Relaxed structures from a DFT study of Pb on Zn's site in ZnSe (F-43m)

They can include metastable forms and reference structures, such as a clean host or a free molecule. Learned potentials proposed many of the starting structures, and made any amorphous part.

A periodic cell (PbSe128Zn127, charge +2), relaxed in DD-r2SCAN (15.6% exact exchange):
256
Lattice="-11.328 11.328 11.328 11.328 -11.328 11.328 11.328 11.328 -11.328" pbc="T T T"
Se 9.806 9.807 -9.807
Zn 11.4 8.406 -8.406
Zn 8.405 11.4 -8.406
Se 9.897 7.064 -7.064
Se 7.063 9.898 -7.064
Zn 5.667 5.668 -5.668
Zn 11.334 5.646 -5.646
Zn 8.494 8.494 -5.639
Zn 5.645 11.335 -5.646
Se 15.57 4.251 -4.251
Se 4.25 15.571 -4.251
Se 4.249 4.249 -4.25
Se 9.908 4.243 -4.244
Se 7.077 7.077 -4.243
Se 12.74 7.077 -4.244
Se 4.243 9.909 -4.244
Se 9.91 9.91 -4.239
Se 7.077 12.741 -4.244
Zn 5.692 2.851 -2.851
Zn 2.851 5.693 -2.851
Zn 11.329 2.829 -2.83
Zn 16.966 2.833 -2.834
Zn 8.501 5.667 -2.83
Zn 14.157 5.661 -2.826
Zn 5.666 8.502 -2.83
Zn 11.33 8.493 -2.82
Zn 2.829 11.329 -2.83
Zn 8.492 11.331 -2.82
Zn 5.661 14.158 -2.826
Zn 2.833 16.966 -2.834
Se 4.27 1.418 -1.418
Se 9.913 1.415 -1.416
Se 15.566 1.418 -1.418
Se 12.741 4.248 -1.416
Se 1.417 4.271 -1.418
Se 7.084 4.251 -1.413
Se 4.25 7.084 -1.413
Se 9.911 7.08 -1.414
Se 1.415 9.914 -1.416
Se 7.079 9.912 -1.414
Se 4.248 12.742 -1.416
Se 1.417 15.566 -1.418
Zn 2.922 2.922 -0.073
Pb 0 0 0
Zn 5.704 0 0
Zn 11.327 0 0
Zn 16.951 0 0
Zn 8.507 2.835 -0.003
Zn 14.148 2.835 0.003
Zn -0.001 5.704 0
Zn 5.682 5.682 -0.007
Zn 11.327 5.664 0
Zn 2.835 8.508 -0.003
Zn 8.498 8.498 -0.002
Zn -0.001 11.328 0
Zn 5.663 11.328 0
Zn 2.834 14.148 0.003
Zn -0.001 16.952 0
Se 4.27 -1.418 1.418
Se 9.913 -1.416 1.415
Se 15.566 -1.418 1.418
Se 7.089 1.418 1.418
Se 12.741 1.415 1.415
Se 18.384 1.418 1.418
Se 9.914 4.248 1.416
Se -1.418 4.271 1.418
Se 4.263 4.264 1.43
Se 15.571 4.251 1.413
Se 1.417 7.089 1.418
Se 7.084 7.084 1.419
Se 12.743 7.08 1.413
Se -1.416 9.914 1.415
Se 4.248 9.914 1.416
Se 9.912 9.912 1.414
Se 1.415 12.742 1.415
Se 7.079 12.744 1.414
Se -1.418 15.566 1.418
Se 4.25 15.571 1.413
Se 1.417 18.385 1.418
Se 1.521 1.521 1.521
Zn 11.329 -2.83 2.829
Zn 16.966 -2.834 2.833
Zn 8.507 -0.003 2.835
Zn 14.147 0.003 2.835
Zn 5.689 2.833 2.833
Zn 11.326 2.829 2.829
Zn 2.833 5.689 2.833
Zn 8.498 5.661 2.826
Zn 14.153 5.667 2.83
Zn -0.003 8.508 2.835
Zn 5.661 8.498 2.826
Zn 11.325 8.493 2.82
Zn -2.83 11.329 2.829
Zn 2.829 11.326 2.829
Zn 8.492 11.325 2.82
Zn 0.002 14.148 2.835
Zn 5.666 14.154 2.829
Zn -2.834 16.966 2.833
Zn 5.692 -2.851 2.851
Zn 2.922 -0.073 2.922
Zn -0.073 2.922 2.922
Zn 16.962 2.851 2.851
Zn -2.852 5.693 2.851
Zn 2.851 16.963 2.851
Se 4.249 -4.25 4.249
Se 9.908 -4.243 4.243
Se 12.741 -1.416 4.248
Se 9.914 1.416 4.248
Se -4.25 4.249 4.249
Se 12.747 4.243 4.243
Se 9.914 7.077 4.243
Se -4.244 9.909 4.243
Se 1.415 9.914 4.248
Se 7.077 9.915 4.243
Se -1.417 12.742 4.248
Se 4.243 12.747 4.243
Se 15.571 -4.251 4.251
Se 1.417 -1.418 4.271
Se 7.084 -1.413 4.25
Se -1.418 1.418 4.271
Se 4.263 1.43 4.264
Se 15.571 1.413 4.25
Se 1.43 4.264 4.264
Se 7.084 4.251 4.251
Se -1.414 7.084 4.25
Se 4.25 7.085 4.25
Se -4.251 15.571 4.251
Se 1.412 15.571 4.25
Zn 11.334 -5.646 5.646
Zn 11.321 5.646 5.646
Zn 8.476 8.477 5.635
Zn -5.646 11.335 5.646
Zn 5.645 11.321 5.646
Zn 5.667 -5.668 5.668
Zn 2.851 -2.851 5.693
Zn 8.501 -2.83 5.666
Zn 14.157 -2.826 5.661
Zn -0.001 0 5.704
Zn 5.682 -0.007 5.682
Zn 11.327 0 5.664
Zn 2.833 2.833 5.689
Zn 8.498 2.826 5.661
Zn 14.153 2.83 5.666
Zn -2.852 2.851 5.693
Zn -5.669 5.668 5.668
Zn -0.007 5.682 5.682
Zn 5.659 5.66 5.66
Zn -2.83 8.502 5.666
Zn 2.825 8.498 5.661
Zn -0.001 11.328 5.664
Zn -2.827 14.158 5.661
Zn 2.829 14.154 5.666
Se 9.897 -7.064 7.064
Se 7.077 -4.243 7.077
Se 12.74 -4.244 7.077
Se 4.25 -1.413 7.084
Se 9.911 -1.414 7.08
Se 1.417 1.418 7.089
Se 7.084 1.419 7.084
Se 12.743 1.414 7.08
Se 9.914 4.243 7.077
Se -1.414 4.25 7.084
Se 4.25 4.251 7.085
Se -4.244 7.077 7.077
Se 1.419 7.084 7.084
Se 7.078 7.078 7.078
Se 12.758 7.064 7.064
Se -7.065 9.898 7.064
Se -1.414 9.912 7.08
Se 4.243 9.915 7.077
Se 9.909 9.91 7.057
Se -4.244 12.741 7.077
Se 1.413 12.744 7.08
Se 7.063 12.758 7.064
Zn 11.4 -8.406 8.405
Zn 11.255 8.405 8.405
Zn 8.405 11.255 8.405
Zn -8.406 11.4 8.405
Zn 8.494 -5.639 8.494
Zn 5.666 -2.83 8.502
Zn 11.33 -2.82 8.493
Zn 2.835 -0.003 8.508
Zn 8.498 -0.002 8.498
Zn -0.003 2.835 8.508
Zn 5.661 2.826 8.498
Zn 11.324 2.82 8.493
Zn 8.476 5.635 8.477
Zn -2.83 5.667 8.502
Zn 2.825 5.661 8.498
Zn -5.639 8.494 8.494
Zn -0.002 8.498 8.498
Zn 5.635 8.477 8.477
Zn -2.821 11.331 8.493
Zn 2.82 11.325 8.493
Se 9.806 -9.807 9.806
Se -9.807 9.806 9.806
Se 7.063 -7.064 9.897
Se 4.243 -4.243 9.909
Se 9.91 -4.239 9.91
Se 1.415 -1.416 9.914
Se 7.079 -1.414 9.912
Se -1.416 1.415 9.914
Se 4.247 1.416 9.914
Se 9.912 1.414 9.912
Se -4.244 4.243 9.909
Se 1.415 4.248 9.914
Se 7.077 4.243 9.915
Se -7.065 7.064 9.897
Se -1.414 7.08 9.912
Se 4.243 7.077 9.915
Se 9.909 7.057 9.91
Se -4.239 9.91 9.91
Se 1.414 9.912 9.912
Se 7.056 9.91 9.91
Zn 5.645 -5.646 11.335
Zn 2.829 -2.83 11.329
Zn 8.492 -2.82 11.331
Zn -0.001 0 11.328
Zn 5.663 0 11.328
Zn -2.83 2.829 11.329
Zn 2.829 2.829 11.326
Zn 8.492 2.82 11.325
Zn -5.646 5.646 11.335
Zn 5.645 5.646 11.321
Zn -0.001 5.664 11.328
Zn 8.405 8.406 11.255
Zn -2.821 8.493 11.331
Zn 2.82 8.493 11.325
Zn 8.405 -8.406 11.4
Zn -8.406 8.405 11.4
Se 7.077 -4.244 12.741
Se 4.247 -1.416 12.741
Se 1.415 1.415 12.742
Se 7.079 1.414 12.744
Se -1.417 4.248 12.741
Se 4.243 4.243 12.747
Se -4.244 7.077 12.741
Se 1.413 7.08 12.744
Se 7.063 7.064 12.758
Zn 2.835 0.003 14.148
Zn 0.002 2.835 14.148
Zn 5.661 -2.826 14.157
Zn 5.666 2.83 14.154
Zn -2.827 5.661 14.157
Zn 2.829 5.667 14.154
Se 4.25 -4.251 15.571
Se 1.417 -1.418 15.566
Se -1.418 1.418 15.566
Se 4.25 1.413 15.571
Se -4.251 4.251 15.571
Se 1.412 4.251 15.571
Zn 2.833 -2.834 16.966
Zn -0.001 0 16.952
Zn -2.834 2.833 16.966
Zn 2.851 2.851 16.963
Se 1.417 1.418 18.385

A periodic cell (PbSe128Zn127, charge +1, net moment 1 μB), relaxed in DD-r2SCAN (15.6% exact exchange):
256
Lattice="-11.328 11.328 11.328 11.328 -11.328 11.328 11.328 11.328 -11.328" pbc="T T T"
Se 9.739 9.739 -9.739
Zn 11.36 8.414 -8.414
Zn 8.413 11.361 -8.414
Se 9.897 7.042 -7.042
Se 7.041 9.897 -7.042
Zn 5.663 5.664 -5.664
Zn 11.333 5.637 -5.637
Zn 8.489 8.49 -5.644
Zn 5.637 11.334 -5.637
Se 15.566 4.254 -4.254
Se 4.253 15.567 -4.254
Se 4.246 4.247 -4.247
Se 9.909 4.235 -4.234
Se 7.073 7.074 -4.239
Se 12.741 7.079 -4.245
Se 4.234 9.909 -4.234
Se 9.91 9.911 -4.246
Se 7.078 12.742 -4.245
Zn 5.679 2.841 -2.841
Zn 11.33 2.824 -2.824
Zn 16.971 2.838 -2.838
Zn 2.841 5.679 -2.841
Zn 8.5 5.663 -2.828
Zn 14.156 5.665 -2.828
Zn 5.663 8.5 -2.828
Zn 11.328 8.495 -2.828
Zn 2.823 11.331 -2.824
Zn 8.494 11.329 -2.828
Zn 5.664 14.156 -2.828
Zn 2.838 16.972 -2.838
Se 4.257 1.418 -1.418
Se 9.91 1.413 -1.413
Se 15.573 1.417 -1.417
Se 7.082 4.249 -1.414
Se 12.743 4.247 -1.415
Se 1.417 4.258 -1.418
Se 4.249 7.083 -1.414
Se 9.913 7.081 -1.415
Se 1.412 9.911 -1.413
Se 7.08 9.913 -1.415
Se 4.247 12.743 -1.415
Se 1.417 15.574 -1.417
Pb -0.001 0 0
Zn 5.682 0 0
Zn 11.327 0 0
Zn 16.973 0 0
Zn 8.5 2.833 -0.001
Zn 14.155 2.833 0.001
Zn 2.914 2.914 -0.032
Zn -0.001 5.682 0
Zn 5.69 5.691 -0.006
Zn 11.327 5.664 0
Zn 2.832 8.5 -0.001
Zn 8.504 8.504 -0.003
Zn -0.001 11.328 0
Zn 5.663 11.328 0
Zn 2.832 14.156 0.001
Zn -0.001 16.973 0
Se 4.257 -1.418 1.418
Se 9.91 -1.413 1.413
Se 15.573 -1.417 1.417
Se 7.082 1.417 1.417
Se 12.745 1.413 1.413
Se 18.398 1.418 1.418
Se 9.912 4.247 1.415
Se 15.572 4.249 1.414
Se -1.418 4.258 1.418
Se 4.285 4.286 1.431
Se 1.417 7.082 1.417
Se 7.093 7.093 1.419
Se 12.742 7.081 1.416
Se -1.413 9.911 1.413
Se 4.247 9.912 1.415
Se 9.915 9.915 1.417
Se 1.412 12.745 1.413
Se 7.08 12.743 1.416
Se -1.418 15.574 1.417
Se 4.249 15.573 1.414
Se 1.417 18.398 1.418
Se 1.588 1.589 1.589
Zn 5.679 -2.841 2.842
Zn 11.33 -2.824 2.824
Zn 16.971 -2.838 2.838
Zn 8.5 -0.001 2.833
Zn 14.155 0.001 2.833
Zn 5.684 2.838 2.838
Zn 11.325 2.824 2.824
Zn 16.976 2.841 2.842
Zn -2.842 5.679 2.842
Zn 2.838 5.684 2.838
Zn 8.499 5.665 2.828
Zn 14.155 5.663 2.829
Zn -0.001 8.5 2.833
Zn 5.664 8.499 2.828
Zn 11.327 8.495 2.828
Zn -2.824 11.331 2.824
Zn 2.823 11.325 2.824
Zn 8.494 11.327 2.828
Zn 0 14.156 2.833
Zn 5.663 14.156 2.829
Zn -2.839 16.972 2.838
Zn 2.841 16.977 2.842
Zn 2.914 -0.033 2.914
Zn -0.033 2.914 2.914
Se 4.246 -4.247 4.247
Se 9.909 -4.235 4.235
Se 7.082 -1.414 4.249
Se 12.743 -1.415 4.247
Se 9.912 1.415 4.247
Se 15.572 1.414 4.249
Se -4.247 4.247 4.247
Se 12.746 4.235 4.235
Se -1.415 7.083 4.249
Se 9.913 7.079 4.245
Se -4.235 9.909 4.235
Se 1.414 9.912 4.247
Se 7.078 9.914 4.245
Se -1.415 12.743 4.247
Se 4.234 12.746 4.235
Se 1.413 15.573 4.249
Se 15.566 -4.254 4.254
Se 1.417 -1.418 4.258
Se -1.418 1.418 4.258
Se 4.285 1.431 4.286
Se 1.43 4.286 4.286
Se 7.089 4.254 4.254
Se 4.253 7.089 4.254
Se -4.255 15.567 4.254
Zn 11.333 -5.637 5.637
Zn 11.322 5.637 5.637
Zn 8.486 8.487 5.649
Zn -5.638 11.334 5.637
Zn 5.637 11.322 5.637
Zn 5.663 -5.664 5.664
Zn 2.841 -2.841 5.679
Zn 8.5 -2.828 5.664
Zn 14.156 -2.828 5.665
Zn -0.001 0 5.683
Zn 5.69 -0.006 5.691
Zn 11.327 0 5.664
Zn -2.842 2.841 5.679
Zn 2.838 2.838 5.684
Zn 8.499 2.828 5.665
Zn 14.155 2.828 5.664
Zn -5.664 5.664 5.664
Zn -0.006 5.691 5.691
Zn 5.664 5.664 5.664
Zn -2.829 8.5 5.663
Zn 2.827 8.499 5.665
Zn -0.001 11.328 5.664
Zn -2.828 14.156 5.665
Zn 2.828 14.156 5.664
Se 9.897 -7.042 7.042
Se 12.758 7.042 7.042
Se -7.042 9.897 7.042
Se 7.041 12.759 7.042
Se 7.073 -4.239 7.074
Se 12.741 -4.245 7.079
Se 4.249 -1.414 7.083
Se 9.913 -1.416 7.081
Se 1.417 1.417 7.082
Se 7.093 1.419 7.093
Se 12.742 1.416 7.081
Se -1.415 4.249 7.083
Se 9.913 4.245 7.079
Se 4.253 4.254 7.089
Se -4.239 7.074 7.074
Se 1.418 7.093 7.093
Se 7.081 7.081 7.081
Se -1.416 9.913 7.081
Se 4.244 9.914 7.079
Se 9.91 9.91 7.07
Se -4.246 12.742 7.079
Se 1.415 12.743 7.081
Zn 11.36 -8.414 8.414
Zn 11.295 8.414 8.414
Zn 8.413 11.295 8.414
Zn -8.414 11.36 8.414
Zn 8.489 -5.644 8.49
Zn 5.663 -2.828 8.5
Zn 11.328 -2.828 8.495
Zn 2.832 -0.001 8.5
Zn 8.504 -0.003 8.504
Zn -0.001 2.833 8.5
Zn 5.664 2.828 8.5
Zn 11.327 2.828 8.495
Zn 8.486 5.649 8.487
Zn -2.829 5.663 8.5
Zn 2.827 5.665 8.5
Zn -5.644 8.49 8.49
Zn -0.003 8.504 8.504
Zn 5.648 8.487 8.487
Zn -2.828 11.329 8.495
Zn 2.827 11.327 8.495
Se 9.739 -9.739 9.739
Se -9.74 9.739 9.739
Se 7.041 -7.042 9.897
Se 4.234 -4.235 9.909
Se 9.91 -4.246 9.911
Se 1.412 -1.413 9.911
Se 7.08 -1.416 9.913
Se -1.413 1.413 9.911
Se 4.247 1.415 9.913
Se 9.915 1.417 9.915
Se -4.235 4.235 9.91
Se 1.414 4.247 9.913
Se 7.078 4.245 9.914
Se -7.042 7.042 9.897
Se -1.416 7.081 9.913
Se 4.244 7.079 9.914
Se 9.91 7.07 9.91
Se -4.246 9.911 9.911
Se 1.417 9.915 9.915
Se 7.07 9.91 9.91
Zn 5.637 -5.637 11.334
Zn 2.823 -2.824 11.331
Zn 8.494 -2.828 11.329
Zn -0.001 0 11.328
Zn 5.663 0 11.328
Zn -2.824 2.824 11.331
Zn 2.823 2.824 11.325
Zn 8.494 2.828 11.327
Zn -5.638 5.637 11.334
Zn 5.637 5.637 11.322
Zn -0.001 5.664 11.328
Zn 8.413 8.414 11.296
Zn -2.828 8.495 11.329
Zn 2.827 8.495 11.327
Zn 8.413 -8.414 11.361
Zn -8.414 8.414 11.361
Se 7.078 -4.245 12.742
Se 4.247 -1.415 12.744
Se 1.412 1.413 12.745
Se 7.08 1.416 12.743
Se -1.415 4.247 12.744
Se 4.234 4.235 12.747
Se -4.246 7.079 12.742
Se 1.415 7.081 12.743
Se 7.041 7.042 12.759
Zn 5.664 -2.828 14.156
Zn 2.832 0.001 14.156
Zn 0 2.833 14.156
Zn 5.663 2.828 14.156
Zn -2.828 5.665 14.156
Zn 2.828 5.663 14.156
Se 4.253 -4.254 15.567
Se 1.417 -1.417 15.574
Se -1.418 1.417 15.574
Se 4.249 1.414 15.573
Se 1.414 4.249 15.573
Se -4.255 4.254 15.567
Zn 2.838 -2.838 16.972
Zn -0.001 0 16.973
Zn -2.839 2.838 16.972
Zn 2.841 2.841 16.977
Se 1.417 1.418 18.398

A periodic cell (PbSe128Zn127), relaxed in DD-r2SCAN (15.6% exact exchange):
256
Lattice="-11.328 11.328 11.328 11.328 -11.328 11.328 11.328 11.328 -11.328" pbc="T T T"
Se 9.682 9.682 -9.682
Zn 11.326 8.418 -8.418
Zn 8.417 11.327 -8.418
Se 9.897 7.02 -7.02
Se 7.019 9.898 -7.02
Zn 5.659 5.66 -5.66
Zn 8.486 8.486 -5.651
Zn 11.333 5.628 -5.627
Zn 5.627 11.333 -5.627
Se 15.563 4.256 -4.256
Se 9.91 9.911 -4.252
Se 4.256 15.563 -4.256
Se 4.244 4.245 -4.245
Se 9.91 4.225 -4.225
Se 7.071 7.072 -4.235
Se 12.743 7.079 -4.245
Se 4.225 9.91 -4.225
Se 7.079 12.743 -4.245
Zn 5.667 2.833 -2.833
Zn 11.331 2.818 -2.817
Zn 16.978 2.842 -2.841
Zn 2.833 5.668 -2.833
Zn 8.498 5.661 -2.828
Zn 14.155 5.667 -2.829
Zn 5.66 8.498 -2.828
Zn 11.326 8.497 -2.835
Zn 2.817 11.332 -2.817
Zn 8.496 11.327 -2.835
Zn 5.666 14.156 -2.829
Zn 2.841 16.979 -2.841
Se 4.247 1.418 -1.418
Se 9.907 1.41 -1.41
Se 15.58 1.417 -1.417
Se 1.418 4.248 -1.418
Se 7.082 4.249 -1.415
Se 12.745 4.246 -1.413
Se 4.248 7.082 -1.415
Se 9.914 7.081 -1.417
Se 1.409 9.907 -1.41
Se 7.081 9.915 -1.417
Se 4.246 12.745 -1.413
Se 1.417 15.58 -1.417
Pb 0 0.001 0
Zn 5.662 0 0
Zn 11.327 0 0
Zn 16.992 0 0
Zn 8.492 2.831 0.001
Zn 14.162 2.831 -0.001
Zn 2.909 2.91 0.002
Zn -0.001 5.663 0
Zn 5.7 5.7 -0.005
Zn 11.327 5.664 0
Zn 2.831 8.493 0.001
Zn 8.51 8.51 -0.004
Zn -0.001 11.328 0
Zn 5.663 11.328 0
Zn 2.831 14.163 -0.001
Zn -0.001 16.993 0
Se 4.247 -1.418 1.419
Se 9.907 -1.41 1.41
Se 15.58 -1.417 1.418
Se 7.075 1.417 1.418
Se 12.748 1.41 1.41
Se 18.407 1.418 1.419
Se -1.419 4.248 1.419
Se 9.91 4.246 1.413
Se 15.573 4.249 1.416
Se 4.308 4.308 1.431
Se 1.417 7.076 1.418
Se 7.102 7.103 1.418
Se 12.74 7.081 1.418
Se -1.411 9.907 1.41
Se 4.246 9.911 1.413
Se 9.917 9.918 1.421
Se 1.409 12.748 1.41
Se 7.081 12.741 1.418
Se -1.418 15.58 1.418
Se 4.248 15.574 1.416
Se 1.418 18.408 1.419
Se 1.646 1.647 1.647
Zn 5.667 -2.833 2.834
Zn 11.331 -2.818 2.818
Zn 16.978 -2.842 2.842
Zn 8.492 0.001 2.832
Zn 14.162 -0.001 2.832
Zn 5.676 2.842 2.842
Zn 11.323 2.817 2.818
Zn 16.987 2.833 2.833
Zn -2.834 5.668 2.834
Zn 2.841 5.677 2.842
Zn 8.499 5.667 2.83
Zn 14.157 5.661 2.828
Zn 0 8.493 2.832
Zn 5.666 8.5 2.83
Zn 11.328 8.497 2.835
Zn -2.818 11.332 2.818
Zn 2.817 11.324 2.818
Zn 8.496 11.329 2.835
Zn -0.002 14.163 2.832
Zn 5.66 14.157 2.828
Zn -2.842 16.979 2.842
Zn 2.833 16.988 2.834
Zn 2.91 0.001 2.911
Zn 0 2.91 2.911
Se 4.244 -4.245 4.245
Se 9.91 -4.225 4.226
Se 1.418 -1.418 4.248
Se 7.082 -1.416 4.249
Se 12.745 -1.413 4.247
Se -1.419 1.418 4.248
Se 9.91 1.413 4.247
Se 15.573 1.415 4.249
Se -4.246 4.245 4.245
Se 12.745 4.225 4.225
Se -1.416 7.082 4.249
Se 9.912 7.079 4.246
Se -4.226 9.91 4.225
Se 1.412 9.911 4.247
Se 7.079 9.912 4.246
Se -1.414 12.745 4.247
Se 4.225 12.746 4.225
Se 1.415 15.574 4.249
Se 15.563 -4.256 4.257
Se 4.308 1.43 4.309
Se 1.43 4.308 4.309
Se 7.092 4.256 4.257
Se 4.256 7.092 4.257
Se -4.257 15.564 4.257
Zn 11.333 -5.628 5.628
Zn 11.322 5.627 5.628
Zn -5.628 11.333 5.628
Zn 5.627 11.323 5.628
Zn 5.659 -5.66 5.66
Zn 2.833 -2.833 5.668
Zn 8.498 -2.828 5.661
Zn 14.155 -2.829 5.667
Zn -0.001 0 5.663
Zn 5.7 -0.005 5.701
Zn 11.327 0 5.664
Zn -2.834 2.833 5.668
Zn 2.841 2.842 5.677
Zn 8.499 2.829 5.667
Zn 14.157 2.828 5.661
Zn -5.661 5.66 5.66
Zn -0.006 5.701 5.701
Zn 5.667 5.668 5.668
Zn -2.829 8.498 5.661
Zn 2.829 8.5 5.667
Zn 8.494 8.495 5.66
Zn -0.001 11.328 5.664
Zn -2.83 14.156 5.667
Zn 2.827 14.157 5.661
Se 9.897 -7.02 7.02
Se 12.758 7.019 7.02
Se -7.02 9.898 7.02
Se 7.019 12.758 7.02
Se 7.071 -4.236 7.072
Se 12.743 -4.246 7.08
Se 4.248 -1.416 7.083
Se 9.914 -1.417 7.082
Se 1.417 1.417 7.076
Se 7.102 1.418 7.103
Se 12.741 1.417 7.082
Se -1.416 4.249 7.083
Se 9.912 4.246 7.08
Se 4.256 4.256 7.093
Se -4.236 7.071 7.072
Se 1.417 7.103 7.103
Se 7.082 7.083 7.083
Se -1.418 9.915 7.082
Se 4.245 9.912 7.08
Se 9.909 9.909 7.08
Se -4.246 12.743 7.08
Se 1.417 12.741 7.082
Zn 11.326 -8.418 8.418
Zn 11.328 8.418 8.418
Zn -8.418 11.327 8.418
Zn 8.417 11.329 8.418
Zn 8.486 -5.651 8.487
Zn 5.66 -2.828 8.499
Zn 11.326 -2.835 8.497
Zn 2.831 0.001 8.493
Zn 8.51 -0.004 8.511
Zn 0 2.831 8.493
Zn 5.666 2.829 8.5
Zn 11.328 2.835 8.497
Zn -2.829 5.661 8.499
Zn 2.829 5.667 8.5
Zn 8.494 5.66 8.495
Zn -5.652 8.486 8.487
Zn -0.005 8.51 8.511
Zn 5.659 8.495 8.495
Zn -2.836 11.327 8.497
Zn 2.834 11.329 8.497
Se 9.681 -9.682 9.682
Se -9.682 9.681 9.682
Se 7.019 -7.02 9.898
Se 9.91 -4.252 9.911
Se 4.224 -4.225 9.911
Se 1.409 -1.41 9.908
Se 7.081 -1.417 9.915
Se -1.411 1.41 9.908
Se 4.246 1.413 9.911
Se 9.917 1.42 9.918
Se -4.226 4.225 9.911
Se 1.413 4.246 9.911
Se 7.079 4.246 9.913
Se -7.02 7.019 9.898
Se -1.418 7.082 9.915
Se 4.245 7.079 9.913
Se 9.909 7.08 9.91
Se -4.253 9.911 9.911
Se 1.42 9.918 9.918
Se 7.079 9.91 9.91
Zn 8.417 -8.418 11.327
Zn 5.627 -5.627 11.334
Zn 2.817 -2.818 11.332
Zn 8.496 -2.835 11.327
Zn -0.001 0 11.328
Zn 5.663 0 11.328
Zn -2.818 2.817 11.332
Zn 2.817 2.818 11.324
Zn 8.496 2.835 11.329
Zn -5.628 5.627 11.334
Zn 5.627 5.628 11.323
Zn -0.001 5.664 11.328
Zn -8.418 8.418 11.327
Zn 8.417 8.418 11.329
Zn -2.836 8.497 11.327
Zn 2.834 8.497 11.329
Se 7.079 -4.246 12.744
Se 4.246 -1.413 12.746
Se 1.409 1.41 12.749
Se 7.081 1.417 12.741
Se -1.414 4.246 12.746
Se 4.225 4.225 12.746
Se -4.246 7.079 12.744
Se 1.417 7.082 12.741
Se 7.019 7.02 12.758
Zn 5.666 -2.83 14.156
Zn 2.831 -0.001 14.163
Zn -0.002 2.831 14.163
Zn 5.66 2.828 14.158
Zn -2.83 5.667 14.156
Zn 2.827 5.661 14.158
Se 4.256 -4.257 15.564
Se 1.417 -1.417 15.581
Se -1.418 1.417 15.581
Se 4.248 1.415 15.574
Se 1.415 4.249 15.574
Se -4.257 4.256 15.564
Zn 2.841 -2.842 16.979
Zn -0.001 0 16.993
Zn -2.842 2.842 16.979
Zn 2.833 2.833 16.988
Se 1.418 1.418 18.408
